AlNi9Hf2 (No. 123), neutral Ni vacancy (V_{Ni}) (site 4 of 4), 48-site supercell, all Δμ = 0 relative to the elemental phases
functional: PET-OMat-S (machine-learned potential)
energy of formation: 1.7 eV

CuRhTi (No. 107), (1 1 0) facet, 6.7 Å thick film
functional: r²SCAN
mean nearest-neighbour distance: 2.527 Å
film thickness (nucleus to nucleus): 4.471 Å
shortest nearest-neighbor distance: 2.432 Å